Q: What does r2SCAN+rVV10 give for CsBSe3 (space group P21/c)?
A: The electrons per atom (filled shells, Cs 5p) is 6.0, the band centre from the valence band top (filled shells, Cs 5p) is -8.37 eV, the electrons per atom (filled shells, B 2p) is 2.3, the electrons per atom (filled shells, Se 4p) is 4.3 and the band centre from the valence band top (filled shells, Se 4p) is -2.80 eV.